Simulation summary

ωB97X-D3(BJ) predicts that gaseous RhCp(CO)(thf) (name: carbonyl(cyclopentadienyl)(tetrahydrofuran)rhodium) has a smallest rhodium–carbon internuclear separation (central atom to ligand) of 1.826 angstrom, a longest center-to-ligand Rh–C distance of 2.312 angstrom, a centre-to-ligand Rh–O distance of 2.157 angstrom, a C–Rh–Cp(centroid) angle of 137 °, a θ(C–Rh–O) of 94 ° and an angle at Rh between the Cp ring center and O of 130 °.